Crystal	Space group	Case	Functional	Remark	Specific surface energy [J/m²]
InGa2AlO6	C2/c	(100) surface, 9.3 Å film	r2SCAN	-	1.2
rhombohedral AsCuGeS	R3m	(11-20) surface, 5.7 Å thick film	LDA	doubtful: it includes the strain energy of another functional's geometry	0.8
monoclinic F8SiSr2	C2/m	(001) surface, 8.7 Å thick film	PET-MAD-S 1.6 (machine-learned potential)	-	0.6
monoclinic BeLiN	P2_1/c	(001) surface, 9.4 Å thick film	HSE06	-	2.7
tetragonal Fe4MnNi5	P4/m	(110) surface, 3.9 Å thick film	r2SCAN	-	2.6
tetragonal La5SSe4	I4/mmm	(110) surface, 9.0 Å thick film	HSE06	doubtful: it includes the strain energy of another functional's geometry	0.5
orthorhombic MoNbW2	Immm	(010) surface, 4.5 Å thick film	HISS	doubtful: it includes the strain energy of another functional's geometry	3.5
Li2RuSnO6	Pnn2	(100) surface, 9.8 Å film	r2SCAN	-	0.6
tetragonal Se4SnY5	I4/m	(100) surface, 18.3 Å thick film	HISS	doubtful: it includes the strain energy of another functional's geometry	0.8
orthorhombic GeIn5	Cmmm	(010) surface, 8.2 Å thick film	PBEsol	-	0.4
orthorhombic GeLa	Cmcm	(100) surface, 6.8 Å thick film	HISS	doubtful: it includes the strain energy of another functional's geometry	1.3
BaCaS2	P63/mmc	(11-20) surface, 10.4 Å film	r2SCAN	-	0.7
rhombohedral IrPt2Sn4	R-3m	(11-20) surface, 10.6 Å thick film	PET-OMat-S (machine-learned potential)	-	0.9
beta2-F6Na2Th	-	(10-10) surface, 15.6 Å thick film	HISS	doubtful: it includes the strain energy of another functional's geometry	0.3
InSbSe2	R-3m	(11-20) surface, 18.7 Å film	LDA	doubtful: it includes the strain energy of another functional's geometry	0.5
orthorhombic BaF4H2O2Te	Pmn2_1	(100) surface, 16.4 Å thick film	r2SCAN	-	0.2
CaAuZn3	I4mm	(100) surface, 4.1 Å film	PBEsol	-	1.0
orthorhombic Fe2P	Pnma	(001) surface, 12.9 Å thick film	rMS-RPBEl	doubtful: it includes the strain energy of another functional's geometry	1.8
orthorhombic CuK2NbSe4	Fddd	(010) surface, 10.0 Å thick film	HSE06	-	0.2
hexagonal CFFrO3Pb	P-6m2	(11-20) surface, 13.5 Å thick film	PBEsol	doubtful: the cells may differ in a second way, such as a distortion that only some of them made, so their differences needn't come from the stated change	0.2
tetragonal Mg5Pd4Sn	P4/mmm	(110) surface, 6.6 Å thick film	HSE06	doubtful: it includes the strain energy of another functional's geometry	1.0
hexagonal Au6Ba2Sr	P6/mmm	(10-10) surface, 14.3 Å thick film	HSE06	doubtful: it includes the strain energy of another functional's geometry	0.6
PbHfO3	R-3	(11-20) surface, 11.0 Å film	BLYP	doubtful: it includes the strain energy of another functional's geometry	0.6
CrWCN	P3m1	(11-20) surface, 8.4 Å film	optB86b-vdW	doubtful: it includes the strain energy of another functional's geometry	3.4
VGe	P213	(001) surface, 7.2 Å film	r2SCAN	-	1.7
tetragonal Fe5GaTi4	P4/mmm	(101) surface, 5.7 Å thick film	PET-OMat-S (machine-learned potential)	-	2.5
MnRuNiGa	F-43m	(110) surface, 6.2 Å film	r2SCAN	-	2.0
galena (PbS)	-	(110) surface, 8.3 Å thick film	LDA	doubtful: it includes the strain energy of another functional's geometry	0.4
rhombohedral MgPSn	R-3m	(0001) surface, 9.1 Å thick film	HSE06	doubtful: it includes the strain energy of another functional's geometry	0.3
Mg2Pd2Ga3	C2/m	(001) surface, 12.4 Å film	MS-PBEl	doubtful: it includes the strain energy of another functional's geometry	1.3
orthorhombic CNY4	Imma	(110) surface, 5.0 Å thick film	PBEsol	-	1.0
LaNiGe3	I4mm	(100) surface, 6.6 Å film	HISS	doubtful: it includes the strain energy of another functional's geometry	0.9